compound; symmetry; method; result
triclinic C₈H₅Mn₂NO₈; P1̄, #2; r2SCAN+rVV10; "avg. Bader charge (N) -1.35 e; avg. Bader charge (H) 0.42 e; avg. Bader charge (Mn) 1.59 e; avg. Bader charge (C) 0.80 e; avg. Bader charge (O) -1.29 e"
cubic ScRhBi; F4̄3m, #216; r2SCAN meta-GGA; "avg. Bader charge (Sc) 1.59 e; avg. Bader charge (Rh) -1.29 e; avg. Bader charge (Bi) -0.30 e"
Na2MgPuS4; P2/m; r2SCAN meta-GGA; "avg. Bader charge (Na) 0.86 e; avg. Bader charge (Mg) 1.71 e; avg. Bader charge (Pu) 1.97 e; avg. Bader charge (S) -1.35 e"
monoclinic La₆Ag₂ON; P2₁/c, #14; r2SCAN+rVV10; "avg. Bader charge (La) 1.18 e; avg. Bader charge (Ag) -1.90 e; avg. Bader charge (O) -1.46 e; avg. Bader charge (N) -1.84 e"
tetragonal LiTlMnBr₄; I4̄, #82; r2SCAN+U+rVV10; "avg. Bader charge (Li) 0.89 e; avg. Bader charge (Tl) 0.70 e; avg. Bader charge (Mn) 1.32 e; avg. Bader charge (Br) -0.73 e"
monoclinic FeAsO₄; -; r2SCAN+U; "avg. Bader charge (Fe) 1.99 e; avg. Bader charge (As) 2.90 e; avg. Bader charge (O) -1.22 e"
monoclinic C₁₂H₁₃N₃O₆; P2₁, #4; r2SCAN+rVV10; "avg. Bader charge (C) 0.35 e; avg. Bader charge (H) 0.21 e; avg. Bader charge (O) -0.95 e; avg. Bader charge (N) -0.41 e"
orthorhombic YNi₁₂B₆; Cmc2₁, #36; r2SCAN meta-GGA; "avg. Bader charge (Y) 1.87 e; avg. Bader charge (Ni) -0.02 e; avg. Bader charge (B) -0.28 e"